[PBEsol ΔSCF on r2SCAN geometries] cuprite (Cu2O), sodium–magnesium defect pair (Na_Cu–Mg_Cu), charge +1, atom: Na with 4 O at 2.23 to 2.32 Å and 5 Cu at 2.57 to 2.85 Å, part of the defect (remark: such values missed their lab check, which had only other elements): core-level Na 1s binding-energy shift (relative to Na on Cu's site at charge 0) = 0.57 eV
[r2SCAN ΔSCF] fluorite CaF2, oxygen–sodium defect pair (O_F–Na_Ca), charge +2, atom: Na with 5 F at 2.12 to 2.56 Å and 1 O at 2.27 Å, part of the defect (remark: such values missed their lab check, which had only other elements; HSE06 may give another structure): core-level Na 1s binding-energy shift (relative to Na on Ca's site at charge -1) = 1.56 eV, initial-state part of the Na 1s shift (relative to Na on Ca's site at charge -1) = 1.78 eV, final-state (screening) part of the Na 1s shift (relative to Na on Ca's site at charge -1) = -0.22 eV